Calculations on Ga4Se3S (space group No. 156) (-3.6% biaxial strain in (0001), no Poisson relaxation) with PBE+D3(BJ) yield a mean nearest-neighbour distance of 2.404 Å, a shortest Ga–neighbor distance in the first coordination shell of 2.341 Å and a largest Ga–ligand distance in the first coordination shell of 2.431 Å. Calculations on NaLi2F3 (space group No. 71) with GGA-PBEsol yield a frequency of the lowest Γ-point optical mode (negative values denote imaginary frequencies) of -79.16 cm^-1 and an average high-frequency dielectric constant of 2.007.